DFT results

Formula; Case; Method; Remark; Result
bare monoclinic HfO2(-111); "C atom (in C2H5S; bonded to 2 H, C and S) of reacted EtSH (split into C2H5S (on Hf) and H (on O)), coverage 0.76 per nm²"; HSE06 ΔSCF on r²SCAN+rVV10 geometries; "not checked against measurements; other products may be lower"; core-level C 1s binding-energy shift (relative to C bonded to 2 H, C and S in gaseous EtSH) -1.44 eV
mono-H-terminated Si(111), one H per top-layer Si; etch step (*Si)SiI3 + H(g) → *Si• + SiHI3(g) (H• breaking the last Si-Si back bond), in-plane supercell area: 1.15 nm2; RPBE//r²SCAN+rVV10; not checked against measurements; "pre-reaction adsorption energy, negative for a bound state 0.07 eV; E_rxn, isolated reactants to isolated products -1.79 eV; reaction energy to the adsorbed products, referenced to the separated reactants, excluding desorption -1.58 eV; desorption energy of the gaseous reaction product -0.20 eV"